Calculated properties

HfO2/SiO2 on a (001)-oriented silicon substrate, Si atom (bonded to 4 O at 1.60 to 1.63 Å; 3.9 Å from the defect's centre; 1.7 Å into the amorphous SiO2 from the SiO2/HfO2 interface nearest the channel's upper face) at interstitial O (charge 0; 1.1 Å into the amorphous SiO2 from the Si/SiO2 interface at the channel's upper face) in a stack / HSE06 hybrid DFT (remark: one small model of the interface; atoms move off their sites) / q_IAO(Si) in the ground state 1.80 e
the gas-phase protolysis RhCl3 + PH3 → Rh(PH2)Cl2 + HCl / ωB97X-D3(BJ) (remark: a ground state's spin is unsure) / entropy change of the reaction at 298 K and 1 bar 6.7 J/(mol K) / ZPE correction to ΔH_rxn -1.2 kJ mol⁻¹
(0001) face of beta-Si3N4 carrying 6.0 NH2 and 6.0 NH groups per square nanometer, etch step (*N)2(*NH)SiH + HF(g) → (*N)2SiHF···*NH2 (HF adding across the Si-N back bond (to *NH)), periodic slab with a lateral area of 1.50 nm² / rev-vdW-DF2//r2SCAN+rVV10 (remark: r2SCAN+rVV10 missed its lab check on barriers; a higher saddle may lie on the way) / reaction barrier measured from the adsorbed initial state 1.12 eV
the gas-phase protolysis TaBr5 + HN(CH3)2 → Ta(N(CH3)2)Br4 + HBr / transition-state theory with Eckart tunneling on ωB97M-V//ωB97X-D3(BJ) (remark: this method missed its lab check on rates; part of the path wasn't followed, so the barrier may be higher) / high-pressure-limit log₁₀(reaction efficiency per collision) at 100 °C -10.5 / high-pressure-limit log₁₀(reaction efficiency per collision) at 200 °C -9.6 / high-pressure-limit log₁₀(reaction efficiency per collision) at 300 °C -9.0 / high-pressure-limit log₁₀(reaction efficiency per collision) at 400 °C -8.5
amorphous oxide of In and Ga in the atomic ratio 3:1, In atom (with a share of the trapped electrons; neighbours O at 2.10, 2.16, 2.17, 2.23 and 2.36 Å; nearest metal In at 3.21 Å; 2.29 Å from the defect) at an O vacancy (charge 0; the missing O was bonded to 4 In; nearest metals In at 1.7 Å, In at 2.3 Å, In at 2.6 Å, In at 2.7 Å and Ga at 2.9 Å) / HSE06 on r2SCAN geometries (remark: such values missed their lab check, which had only other elements; a learned potential made the glass; it may ionize in a larger cell) / ¹¹⁵In quadrupolar coupling constant C_Q -237 MHz / EFG tensor asymmetry 0.72
baddeleyite (zirconia), Nb replacing Zr neighboring a H interstitial defect, defect charge +1, electron spin 1/2, point symmetry ~C1 / HSE06 hybrid DFT / total hydrogen spin population 0.02 electrons / total niobium spin population 0.76 electrons / total oxygen spin population 0.19 electrons / total zirconium spin population 0.04 electrons
initially bare α-Al2O3(1-102), after adsorbing 0.8 HBr per nm², reaction HBr(g) → HBr(surface, split or whole), 1.22 nm² cell / RPBE//r2SCAN+rVV10 (remark: not checked against measurements) / mean ΔE_rxn from zero up to this coverage -1.41 eV
amorphous In-Zn oxide (In:Zn = 1:5), O atom (neighbours Zn at 1.89 Å (which has 4 O), Zn at 1.92 Å (4 O), Zn at 1.96 Å (4 O), Zn at 2.04 Å (5 O); 3.36 Å from the defect) at an O vacancy (charge +2; the missing O was bonded to 4 Zn; nearest metals Zn at 1.7 Å, Zn at 2.1 Å, Zn at 2.9 Å, Zn at 2.9 Å and Zn at 3.0 Å), 1 eV broadening, energy scale calibrated to ZnO's measured peak / r2SCAN with half a core hole (remark: not checked against measurements; a learned potential made the glass) / O K-edge XANES peak height (absolute cross section, peak 1 of 2) 1.10 Mb / O K-edge XAS intensity at the top of peak 2 of 2 (as a cross section) 0.84 Mb
the second transition state in the aqueous cleavage of the Si-N bond of Si(CH3)(NH2)2-NHSiH3 (a cluster model of SiCN) by OH⁻ with N(CH3)4⁺, 3 further explicit waters, etchant at 1 mol/L, its parts already together, associative path; at this point: Si-N breaks and H transfer / B3LYP-D4/C-PCM / interatomic distance r(Si-N) for the bond to the departing group 2.076 Å / imaginary-mode frequency ν_i (magnitude) 1090 1/cm
Ga diffusion within the Σ5 symmetric tilt grain boundary with (310) boundary plane and [001] tilt axis in fcc Cu / r2SCAN meta-GGA (remark: this method missed its lab check) / Q = E_f + E_m along [001] (E_f = 0 if no defect must form) 0.78 eV / Q = E_f + E_m along [1-30] (E_f = 0 if no defect must form) 1.03 eV / activation energy difference relative to bulk diffusion, along the easiest direction -1.09 eV / effective boundary activation energy with segregation, Q_gb + E_seg, minus the bulk activation energy (lowest-Q direction) -1.28 eV
the gas-phase silylation HfF4 + SiHCl3 → Hf(SiCl3)F3 + HF / PBE0-D3(BJ)//ωB97X-D3(BJ) (remark: not checked against measurements; an atom bridges the metal and another atom in the product) / enthalpy of reaction at 298 K 205.0 kJ mol⁻¹
bare (110) surface of NiAl, ordered monolayer of the carboxylic acid C7H6O2 (R-COOH → RCOO* + ½ H2, R = phenyl), molecular coverage 3.46 nm⁻², 2 per periodic cell / rev-vdW-DF2 (remark: this kind of calculation missed its lab check) / ML thickness (top atom of uncoated substrate to top atom of film, leaving out H) 6.9 Å
amorphous oxide of Ga and Zn in the atomic ratio 2:1, O atom (bonded to 3 Ga and 1 Zn; to 3 Ga without the defect; 2.80 Å from the defect) at an O vacancy (charge +2; the missing O was bonded to 2 Ga and 1 Zn; nearest metals Ga at 1.9 Å, Ga at 2.0 Å, Zn at 2.0 Å, Zn at 3.2 Å and Ga at 3.3 Å) / r2SCAN meta-GGA (remark: not checked against measurements; a learned potential made the glass; includes a lasting rearrangement of the glass; without the cell's charged background, about 0.2 eV higher per unit of positive charge; with the core hole its sign may differ) / initial-state O 1s core-level shift (CLS) from the mean O binding energy in the defect-free film 0.59 eV / O 1s binding energy shift without final-state effects, relative to the same atom in the absence of the defect -0.32 eV
AlGa7As8 in #216, Fe interstitial defect, alloy with ordered site occupancies / r2SCAN with HSE06 band edges (remark: a lower state may be missing; spin-orbit coupling matters here, and is left out; less sure for a partly filled d or f shell) / transition level ε(+/0) measured from the VBM 1.04 eV / transition level ε(+/0) measured down from the CBM 0.45 eV
the gas-phase protolysis RuOF4 + CH3OH → RuO(CH3O)F3 + HF / ωB97M-V//ωB97X-D3(BJ) (remark: this method missed its lab check on activation energies) / enthalpic barrier at 298 K from infinitely separated reactants along the singlet reaction path -9.7 kJ mol⁻¹
amorphous phase of InGaZnO4 (3 K/ps quench), O atom (neighbours Ga at 1.96 Å (which has 5 O), In at 2.16 Å (6 O), In at 2.21 Å (6 O), In at 2.26 Å (5 O)), defect-free quenched configuration #6, spectral broadening 1 eV, measured ZnO peak used as the energy calibration standard / LAK with a full core hole on r2SCAN geometries (remark: such values missed their lab check; a learned potential made the glass) / oxygen K-edge XAS onset (0.25 Mb cross-section threshold) 532.06 eV / centroid energy of the O K-edge absorption spectrum between 528 and 548 eV 538.46 eV / O K-edge XANES peak energy (peak 1 of 3) 533.8 eV / energy of the 2nd of 3 maxima in the oxygen K-edge X-ray absorption spectrum 537.2 eV / photon energy at the 3rd of 3 O K-edge absorption maxima 539.4 eV
C substituting for O together with added H near the amorphous SiO2/amorphous InGaZnO4 interface (structural model 2), d_int = 3.4 Å (in a-InGaZnO4, from interface #2) / r2SCAN meta-GGA (remark: one site in one model; includes a wider rearrangement of the stack; an unsure charge correction; its depth differs with its charge; the passivant doesn't stay bonded at the defect; not checked against measurements) / H dissociation energy to interstitial H 5.0 Å into a-InGaZnO4, E_F at the VBM of a-InGaZnO4 0.04 eV / binding energy versus interstitial H 5.0 Å into amorphous InGaZnO4, positive if bound, E_F at the center of the a-InGaZnO4 band gap 0.04 eV
RuSi in Pm-3m, interstitial Nb / r2SCAN meta-GGA (remark: not checked against measurements; it pushes an atom of Si off its site) / heat of solution of Nb from bulk niobium 7.08 eV
AlN (aluminum nitride), Hf replacing Al, charge 0, spin 1/2, about Cs symmetry, nucleus: Al with 4 N at 1.87 to 1.89 Å, 3.26 Å from the atom with the most spin / HSE06 hybrid DFT / ²⁷Al nuclear quadrupole coupling constant (NQCC) 1.43 MHz / asymmetry parameter of the electric-field-gradient (EFG) tensor 0.30 / Voronoi spin population of the atom 0.010 electrons / PAW-sphere s spin population of the atom 0.004 electrons / p-projected spin magnetization within the atom's PAW sphere 0.004 electrons / d-orbital spin population in the atom's PAW sphere 0.001 electrons
solid Hf(C15H39N4Si3)(NHtBu) (C15H39N4Si3 has SMILES C[Si](C)(C)[N-]CCN(CC[N-][Si](C)(C)C)CC[N-][Si](C)(C)C), molecular crystal, space group Cc, 2 formula units per primitive cell, hypothetical packing copied from the Zr analogue, an ordered model of a disordered crystal / PBE0-D4//rev-vdW-DF2 (remark: the same calculation in rev-vdW-DF2 missed its lab check on differences between like compounds; melting and decomposition are ignored; this method overstates metal-organics' vapor pressures, on average over tenfold) / base-10 logarithm of the vapor pressure in Pa at 25 °C -2.3 / base-10 logarithm of the vapor pressure in Pa at 150 °C 3.5 / base-10 logarithm of the vapor pressure in Pa at 200 °C 4.9 / base-10 logarithm of the vapor pressure in Pa at 250 °C 6.1 / sublimation point at 1 Torr 385 K
Ta (tantalum) in #229, He interstitial defect, in the lowest-energy configuration along its migration path / r2SCAN meta-GGA (remark: the same calculation in PBEsol missed its lab check) / relaxation volume 5.8 Å³
interstitial O near the interface of HfO2 on Si(001), 6.5 Å into the amorphous HfO2 from interface 1, the upper (001) face of Si against HfO2, bonded to 3 Hf + 1 O at charge 0, bonded to 3 Hf at charge -2, Fermi level at the VBM of Si, against O2 molecules / HSE06 hybrid DFT (remark: one site in one model; not checked against measurements) / formation energy for a defect charge of 0 1.20 eV
interstitial C at the Σ5 (310)[001] symmetric tilt grain boundary in θ-CuAl2, areal solute density 2.2 atoms/nm² / LAK + Landauer transport (remark: the same calculation in r2SCAN missed its lab check on pure metals' clean boundaries; may include another fault beside the boundary; may not be converged) / excess specific resistance relative to the clean boundary 0.398 fΩ m² / RA product 0.922 fΩ m² / mean electron reflectance 45.6 % / Landauer–Büttiker conductance per unit area 0.4939 ×10¹⁵ S/m²
P63mc 4H-SiC with 6.25% Mn occupancy of the C sublattice (3.0×10²¹ cm⁻³), periodic dopant array (neutral), hexagonal site, first shell 4 Si, lattice not relaxed for doping (undoped r2SCAN), Cs point group at the site, without SOC / TASK on r2SCAN geometries (remark: not checked against measurements; another form is close in energy, and other methods may prefer it) / calculated mean energy of the third-lowest minority-spin impurity band in the gap (above the valence band edge) 1.32 eV / calculated bottom of the third-lowest minority-spin impurity band in the gap (above the valence band edge) 1.05 eV / calculated top of the third-lowest minority-spin impurity band in the gap (above the valence band edge) 1.58 eV / filling of the third-lowest minority-spin impurity band in the gap 100 % / share on Mn of the third-lowest minority-spin impurity band in the gap 63 % / share on Mn's neighbors of the third-lowest minority-spin impurity band in the gap 16 %